Simulation summary

Q: What does harmonic transition-state theory on r²SCAN+rVV10//rev-vdW-DF2 give for the reaction MoOCl* → MoO* + Cl* on Mo(321) (remark: the same calculation in rev-vdW-DF2 missed its lab check on barriers)?
A: The 200 °C forward rate constant, log10(k/s⁻¹) is 11.9, the 300 °C forward rate constant, log10(k/s⁻¹) is 12.0, the 400 °C forward rate constant, log10(k/s⁻¹) is 12.0 and the log10 of the site-normalized backward rate constant in s⁻¹ at unit coverages, 300 °C is 7.4.

Q: What does harmonic transition-state theory on optB88-vdW//rev-vdW-DF2 give for the reaction Ru(CH3C(O)CHC(CH2)O)* → Ru* + CH3C(O)CHC(CH2)O* on Ru(10-15) (remark: the same calculation in rev-vdW-DF2 missed its lab check on barriers; no saddle, and the path may rise further)?
A: The 200 °C forward rate constant, log10(k/s⁻¹) is 2.3, the 300 °C forward rate constant, log10(k/s⁻¹) is 4.2, the 400 °C forward rate constant, log10(k/s⁻¹) is 5.5 and the log10 of the site-normalized backward rate constant in s⁻¹ at unit coverages, 300 °C is 6.3.

Task: estimate the harmonic transition-state theory on r²SCAN+rVV10//rev-vdW-DF2 result for the loss of one H atom from adsorbed CH2C(O)CHC(CH)O to the Rh(211) surface, leaving CH2C(O)CHC(C)O* and H* (remark: the same calculation in rev-vdW-DF2 missed its lab check on barriers; the slab's lower magnetic state isn't used).
Answer: 200 °C forward rate constant, log10(k/s⁻¹) 8.0, 300 °C forward rate constant, log10(k/s⁻¹) 8.9, 400 °C forward rate constant, log10(k/s⁻¹) 9.6 and log10 of the site-normalized backward rate constant in s⁻¹ at unit coverages, 300 °C 5.0